We ran PBEsol+D3(BJ) on trigonal AlSbSeSi in P3m1 and found that its formation energy from the elements is -0.20 eV per atom. We ran rMS-RPBEl on Pb2MnO3 in Immm (remark: not the ground state; doubtful: it includes the strain energy of another functional's geometry) and found that its formation energy from the elements is -0.97 eV per atom. When rhombohedral ordered Sn0.25Ge0.75S0.25Se0.75 in R3m is calculated with PET-OMat-S (machine-learned potential), the formation energy from the elements is -0.26 eV per atom. We ran mBEEF on Ti3TaNb2W3Al3 in Imm2 and found that its formation energy from the elements is -0.20 eV per atom. When orthorhombic GaRuZn in Pmmm is calculated with hybrid DFT (HSE06), the formation energy from the elements is -0.28 eV per atom. We ran AM05 on cubic Br6Cs2RbW in Fm-3m (remark: doubtful: it includes the strain energy of another functional's geometry) and found that its formation energy from the elements is -1.11 eV per atom. We ran DFT (PBEsol) on rhombohedral O3SiSn in R-3 and found that its formation energy from the elements is -2.27 eV per atom. We ran hybrid DFT (HSE06) on tetragonal Ni6SnV in P4/mmm and found that its formation energy from the elements is -0.13 eV per atom. When Zn4SeSPo2 in I-4 is calculated with DFT (r2SCAN), the formation energy from the elements is -0.57 eV per atom. We ran PET-MAD-S 1.6 (machine-learned potential) on tetragonal Nb2W3Zr in P4/mmm and found that its formation energy from the elements is 0.07 eV per atom. We ran RPA@r2SCAN on CoGaGe in F-43m and found that its formation energy from the elements is -0.08 eV per atom. When tetragonal CdKRbTe2 in I-4m2 is calculated with PET-MAD-S 1.6+D3(BJ) (machine-learned potential), the formation energy from the elements is -0.86 eV per atom.